Calculated properties

[HSE06+D3] AlSCl (P3m1): calculated bandgap = 4.96 eV